First-principles data

scalar-relativistic r2SCAN run on an isolated pair of neutral Si and Zr atoms, lowest electronic state found, positive if the Zr end is positive finished: dipole at 1.8 Å internuclear separation = 2.14 D, dipole at 2 Å internuclear separation = 3.12 D, dipole at 2.2 Å internuclear separation = 3.23 D
transition-state theory on PBE0-D3(BJ) run on gas-phase reaction WCp2H2 + NH3 → WCpH2(NH2) + CpH (remark: not checked against measurements; the saddle lies below the separated products; the barrier from the reactants' complex may be much higher) finished: log10 of the rate per molecule in s⁻¹ at a co-reactant partial pressure of 100 Pa and 200 °C = -17.1, log10 of the rate per molecule in s⁻¹ at a co-reactant partial pressure of 100 Pa and 300 °C = -13.7, log10 of the rate per molecule in s⁻¹ at a co-reactant partial pressure of 100 Pa and 400 °C = -11.2
ωB97M-V//ωB97X-D3(BJ) run on removal of one neutral bromine atom from gaseous SiHCl2Br⁻ to leave SiHCl2⁻ (remark: not checked against measurements) finished: dissociation energy at 0 K = 2.17 eV
DD-PBE0 run on interstitial O2 molecule in a-InGaZnO of composition In:Ga:Zn = 10:1:1, mean over sites next to voids (remark: a learned potential made the glass; not checked against measurements, and a related check on crystals missed) finished: Ec − ε(0/-2) = 0.66 eV, Ec − ε(0/-1) = 0.75 eV, Ec − ε(-1/-2) = 0.66 eV
r2SCAN-D4/SMD//B3LYP-D4 with no outer waters run on aqueous equilibrium [WO4]²⁻ + H3PO4 + H2O ⇌ [WO2(HPO4)(OH)2(H2O)]²⁻, ligand, in any protonation state: phosphate (remark: not checked against measurements, and ωB97M-V/SMD's mean absolute error on binding constants is 8.1 log units) finished: log K value for the reaction at 25 °C = 10.0
B2GP-PLYP-D3(BJ)//ωB97X-D3(BJ) run on gaseous TeCl(NEtMe), name: chloro(ethylmethylamido)tellurium (remark: not checked against measurements; the ion is at best metastable) finished: IE_ad = 7.70 eV
rev-vdW-DF2//r2SCAN+rVV10 run on clean GaN(10-10), etch step CH3F(g) → CH3 (on 1 N) + F (on 1 Ga) (CH3F breaking its C-F bond), A_cell = 0.99 nm² (remark: not checked against measurements) finished: ΔE_ads prior to reaction (< 0 when bound) = -0.53 eV, relative energy of the product (separated reactants = 0) = -2.70 eV
rev-vdW-DF2//r2SCAN+rVV10 run on pristine TiN(100), reaction Ru(PhEt)(Et-chd) → Ru(PhEt)* + Et-chd* (Ru(PhEt)(Et-chd) = (1-ethyl-1,4-cyclohexadiene)(ethylbenzene)ruthenium) at a full inhibitor layer of acetic acid (bound by AcOH → C2H3O2* + ½ H2; 5.6 per nm²), less one molecule per cell,, in-plane cell area 1.78 nm² (remark: not checked against measurements; a spectator ligand has slipped on or left its metal; from a constrained structure, not a true saddle) finished: TS energy relative to separated reactants = 2.58 eV, ETS − EIS, with the adsorbed state as initial state (IS) = 3.47 eV, shift of the transition-state energy by the inhibitor, inhibited less uninhibited surface, each at its best site = 2.19 eV
r2SCAN run on Ti at the Σ7 (321)[-111] symmetric tilt grain boundary in fcc Ir, substituting for Ir 2.0 Å from the boundary plane, one solute atom per 0.83 nm² (remark: this method missed its lab check) finished: segregation energy ΔE_seg from a bulk Ir substitutional site (negative if bound) = -0.03 eV
RPBE ΔSCF on r2SCAN+rVV10 geometries run on bare RuAl(110), C atom (bonded to 3 H and C; one of 2 alike) of intact adsorbed tricarbonyl(2,3-dimethylbutadiene)ruthenium, coverage 1.00 per nm² (remark: its lab check passed, but had no case like this; at best metastable, as a reacted form is lower; the hole is probably overscreened in this small cell; a charge-transfer final state, so the main line may lie higher) finished: EB(C 1s) (EF = 0, calibrated to one experimental line) = 284.85 eV
optB88-vdW//rev-vdW-DF2 run on reaction iPr-dad* → CH3CH(CH3)NCHCHNC(CH3)CH3* + H* on Al/Ni-terminated NiAl(110), iPr-dad: 1,4-diisopropyl-1,4-diazabutadiene (remark: not checked against measurements) finished: energy of reaction with all species adsorbed separately = 0.27 eV
DD-r2SCAN run on monoclinic HfO2 in P21/c, Te on O's site, on the O site with 4 Hf neighbours at a mean 2.20 Å, net spin 1 μB at charge +3 and 0 μB at charge +2, in a metastable form at charge +2 (remark: it has rearranged away from the named sites; one charge is never the lowest (negative U); from an extrapolated curve; such barriers missed their lab check, and real ones can be far lower) finished: classical barrier for electron capture at charge state +3 (configuration-coordinate diagram) = 1.20 eV
a collision-limit estimate on ωB97M-V//PBE0-D3(BJ) run on gas-phase reaction ZrCl3(NHtBu) → ZrCl3 + NHtBu (remark: not checked against measurements) finished: log₁₀ of the upper-bound high-pressure-limit rate coefficient in s⁻¹ at 200 °C = -24.8, log₁₀ of the upper-bound high-pressure-limit rate coefficient in s⁻¹ at 300 °C = -17.0, log₁₀ of the upper-bound high-pressure-limit rate coefficient in s⁻¹ at 400 °C = -11.6
HSE06 run on 2H-WS2 in P63/mmc, hexagonal, gallium-for-tungsten substitution (remark: a lower state may be missing; not checked against measurements) finished: zero-phonon transition energy for electron capture by the q = 0 defect = 1.14 eV, Franck–Condon relaxation energy on electron trapping by the 0 charge state = 0.07 eV, PL band maximum ħω_max for radiative capture of a CBM electron in charge state 0 = 1.07 eV, 300 K emission peak width (FWHM) for capture of a CBM electron by the 0 charge state = 0.14 eV
r2SCAN run on CaF2-type CoSi2, indium-for-cobalt substitution (remark: not checked against measurements) finished: triply degenerate eigenvalue of the elastic dipole tensor (> 0 for dilatation of the crystal) = 23.1 eV
HSE06 on r2SCAN geometries run on amorphous In-Ga-Zn oxide (In:Ga:Zn = 1:4:1), O vacancy (charge +1; the missing O was bonded to 3 Ga; nearest metals Ga at 1.7 Å, Ga at 2.1 Å, Ga at 2.4 Å, Ga at 3.4 Å and In at 3.6 Å) (remark: not checked against measurements; a learned potential made the glass; this form is never the stable one in HSE06) finished: overall ESR hyperfine broadening from In, Ga and H nuclei (standard deviation σ) = 52.4 mT, second-moment width √M2 of the full In, Ga and H ESR hyperfine envelope omitting the nucleus with the largest share of M2 = 33.5 mT, participation ratio (PR) of the spin density as a fraction of a roughly 170-atom cell = 0.044
r2SCAN+rVV10 run on hydroxylated wurtzite ZnO(0001) (5.6 bridging OH nm⁻²), reaction O-ZnEt* + O3 → O-Zn(CH2CH2-OOOH)* (oxidant's insertion; following O-H* + ZnEt2 → O-ZnEt* + C2H6; the grafted Zn is bonded to one O and one OH of the surface), in-plane supercell area 1.08 nm² (remark: not checked against measurements; an electron probably moves on adsorption; its electronic state is in doubt; the polar slab has an unscreened field; the surface has already gained unpaired spins) finished: adsorption energy of the reactant before it reacts (negative values mean binding) = -1.61 eV
ωB97X-D3(BJ) run on gaseous RuCpCl(CO)2⁻, doublet, anion of: dicarbonylchloro(cyclopentadienyl)ruthenium finished: minimum center–ligand bond length r(Ru–C) = 1.851 angstrom, longest Ru(center)–C(ligand) distance = 2.399 angstrom, Ru–Cl interatomic distance = 2.736 angstrom, C-Ru-C bond angle = 90 °, angle subtended at Ru by C and Cl = 91 °, C–Ru–Ct angle (Ct = cyclopentadienyl centroid) = 132 °
optB88-vdW//rev-vdW-DF2 run on the reaction SiF2I2* → SiF2I* + I* on Si-terminated tetragonal WSi2(112) (remark: not checked against measurements) finished: energy of reaction with all species adsorbed separately = -1.50 eV
r2SCAN run on amorphous indium-zinc oxide (2:1 In:Zn), O atom (bonded to 3 In and 1 Zn; 2.74 Å from the defect) at an O vacancy holding one H (charge -1; as H on metal; the missing O was bonded to 3 In; nearest metals In at 2.0 Å, In at 2.0 Å, In at 2.2 Å, In at 3.3 Å and In at 3.8 Å) (remark: such values missed their lab check; a learned potential made the glass; the structure isn't a minimum in HSE06; it may ionize in a larger cell; metals trap two of the electrons, and in HSE06 such forms are almost never as stable as charge +1; includes a lasting rearrangement of the glass) finished: ¹⁷O NMR quadrupolar coupling parameter C_Q = 2.79 MHz, electric-field-gradient (EFG) asymmetry η = 0.59
rev-vdW-DF2 run on atomic H adsorbed on Ni/Si-terminated NiSi(111) precovered with 1.3 (Cp) per nm², slab cell with a surface area of 1.54 nm² finished: Bader net charge Q_ads = -0.64 e, work-function difference between the surface with and without the adsorbate = 0.01 eV, ω_max of the adsorbate (harmonic) = 1999 1/cm
HSE06 on r2SCAN geometries run on amorphous Ga-Zn oxide (Ga:Zn = 2:1), O atom (bonded to 2 Ga and 1 Zn; 2.76 Å from the defect) at an O vacancy (charge +2; the missing O was bonded to 2 Ga and 2 Zn; nearest metals Ga at 1.8 Å, Zn at 2.3 Å, Zn at 2.6 Å, Ga at 2.6 Å and Zn at 3.0 Å) (remark: such values missed their lab check; a learned potential made the glass; includes a lasting rearrangement of the glass) finished: ¹⁷O NMR quadrupolar coupling parameter C_Q = 6.56 MHz
r2SCAN+rVV10 run on Ga-substituted m-phase ZrO2 (P21/c) with a Ga cation fraction of 6.25% and a compensating O-vacancy fraction of 1.56%, lattice-matched to the polar phase's (111) plane under +1% biaxial strain, own minimum-energy orientation, cation disorder from a single Zr30Ga2O63 SQS finished: cell volume divided by the number of cation sites = 33.31 Å3, average in-plane normal stress, (σ1 + σ2)/2, tension positive = -4.5 GPa
ωB97M-V/SMD//B3LYP-D4 run on CH3COOH + SiF(NH2)2(NHSiH3) = SiF(NH2)2(OC(O)(CH3)) + SiH3(NH2) (aqueous, forward reaction), 1 M undissociated species in pure water, implicit solvent only (remark: checked against only a few measurements) finished: ΔG_rxn at 25 °C = -17.5 kJ/mol, ΔrE (electronic) = -16.6 kJ/mol
rev-vdW-DF2 run on the reaction CH2C(O)O* → CH2* + CO2* on Co(0001) (remark: not checked against measurements) finished: energy of reaction with all species adsorbed separately = 0.32 eV
binary-encounter-Bethe (BEB) theory on Hartree-Fock orbitals with an ωB97M-V threshold run on gaseous ZnEt(SH), name: ethyl(sulfanyl)zinc (remark: not checked against measurements) finished: total electron-impact ionization cross section at 10 eV = 0.118 Å², total electron-impact ionization cross section at 12 eV = 0.836 Å², total electron-impact ionization cross section at 15 eV = 2.32 Å², total electron-impact ionization cross section at 20 eV = 5.16 Å², total electron-impact ionization cross section at 30 eV = 8.92 Å², total electron-impact ionization cross section at 50 eV = 11.9 Å²
r2SCAN with semicore states run on amorphous indium gallium zinc oxide with an atomic ratio of In:Ga:Zn = 2:3:1, In atom (bonded to 6 O at 2.05 to 2.50 Å), melt-quench model no. 1, without defects (remark: such values missed their lab check, which had only other elements; a learned potential made the glass) finished: C_Q (e²qQ/h) of ¹¹⁵In = 358 MHz
transition-state theory on optB88-vdW//r2SCAN+rVV10 run on clean Cu(111), reaction triazole → C2H2N3* + H* (by C-H scission; triazole = 1,2,4-triazole), at a gas pressure of 10 Pa, in a 0.88 nm² simulation cell (remark: r2SCAN+rVV10 missed its lab check on sticking probabilities; with estimated vibrations) finished: log k (base 10, k in s⁻¹) for the surface reaction from the adsorbed state at 250 °C = 1.5
r2SCAN + Boltzmann transport with a constant relaxation time run on full-Heusler Ni2ZrIn, geometry optimized at the r²SCAN level (remark: this method missed its lab check on Hall coefficients for a constant mean free path; the mean Hall coefficient's sign depends on the scattering that is assumed) finished: normal Hall coefficient at 295 K (low field, negative for n-type conduction) = 0.102 ×10⁻¹⁰ m³/C
rev-vdW-DF2//PBE0-D3(BJ) run on gas-phase reaction Al(CH3CH(CH2)CH3)2Br → AlBr + CH3CH(CH3)CH2CH2CH(CH3)CH3 (remark: not checked against measurements) finished: reaction enthalpy at 298 K = 76.4 kJ/mol
optB88-vdW//rev-vdW-DF2 run on the reaction SiH3F* → SiH3* + F* on Ru(0001) (remark: the same calculation in rev-vdW-DF2 missed its lab check; it probably has a faster way to split; only an estimate, as no saddle converged; a reactant or product has no intact minimum) finished: Ea,app (from the gas-phase reactant) = -1.20 eV
ωB97M(2)//PBE0-D3(BJ) run on gas-phase reaction HfCl4 + H2S → HfCl3(SH) + HCl (remark: not checked against measurements) finished: reaction enthalpy at 298 K = 65.0 kJ/mol